{"compound": "B2 CoTi", "system": "(110) surface plane, slab thickness = 8.4 Å", "method": "DFT (PBE)", "γ_surf [J m-2]": 1.80}
{"compound": "trigonal MgCdZn2S4", "space_group": "P3m1", "system": "(11-20) surface plane, slab thickness = 3.9 Å", "method": "PBE+D3(BJ)", "remark": "doubtful: it includes the strain energy of another functional's geometry", "γ_surf [J m-2]": 0.63}
{"compound": "orthorhombic TiWO5", "space_group": "Pmn2_1", "system": "(100) surface plane, slab thickness = 7.6 Å", "method": "WC", "remark": "doubtful: it includes the strain energy of another functional's geometry", "γ_surf [J m-2]": 0.53}
{"compound": "hexagonal rhenium diboride", "system": "(10-10) surface plane, slab thickness = 7.5 Å", "method": "MACE-MPA-0 (machine-learned potential)", "γ_surf [J m-2]": 2.59}
{"compound": "cubic CsO4Cl", "system": "(110) surface plane, slab thickness = 5.7 Å", "method": "PBE+D3(BJ)", "remark": "doubtful: the cells may differ in a second way, such as a distortion that only some of them made, so their differences needn't come from the stated change", "γ_surf [J m-2]": 0.22}
{"compound": "α-quartz GeO2", "space_group": "P3221", "system": "(0001) surface, 7.6 Å film", "method": "WC", "remark": "doubtful: it includes the strain energy of another functional's geometry", "γ_surf [J m-2]": 0.78}
{"compound": "monoclinic yttrium niobate", "space_group": "P2/c", "system": "(001) surface plane, slab thickness = 10.6 Å", "method": "DFT (PBE)", "γ_surf [J m-2]": 0.82}
{"compound": "alpha-lithium gallate", "system": "(11-20) surface plane, slab thickness = 4.4 Å", "method": "SevenNet-0 (machine-learned potential)", "γ_surf [J m-2]": 1.46}
{"compound": "orthorhombic FeCoB", "space_group": "Fmmm", "system": "(110) surface plane, slab thickness = 7.1 Å", "method": "DFT (PBEsol)", "γ_surf [J m-2]": 2.98}
{"compound": "rhombohedral GaAl3Sb4", "space_group": "R3m", "system": "(11-20) surface plane, slab thickness = 8.7 Å", "method": "DFT (PBEsol)", "γ_surf [J m-2]": 0.60}
{"compound": "tetragonal CoCu3", "space_group": "P4/mmm", "system": "(110) surface plane, slab thickness = 3.5 Å", "method": "DFT (PBEsol)", "γ_surf [J m-2]": 1.96}
{"compound": "cubic HfCoSi", "space_group": "F-43m", "system": "(110) surface plane, slab thickness = 6.1 Å", "method": "PET-OMat-S (machine-learned potential)", "γ_surf [J m-2]": 1.68}
{"compound": "ZrTi2O", "space_group": "Cmmm", "system": "(100) surface, 7.0 Å film", "method": "r2SCAN meta-GGA", "γ_surf [J m-2]": 1.97}
{"compound": "wurtzite AlP", "space_group": "P63mc", "system": "(11-20) surface, 7.7 Å film", "method": "DFT-LDA", "γ_surf [J m-2]": 0.99}
{"compound": "CaV2O6", "space_group": "C2/m", "system": "(110) surface, 6.9 Å film", "method": "r2SCAN meta-GGA", "remark": "doubtful: it includes the strain energy of another functional's geometry", "γ_surf [J m-2]": 0.51}
{"compound": "rutile tin dioxide", "space_group": "P4_2/mnm", "system": "(100) surface plane, slab thickness = 11.9 Å", "method": "DFT-LDA", "remark": "doubtful: it includes the strain energy of another functional's geometry", "γ_surf [J m-2]": 1.54}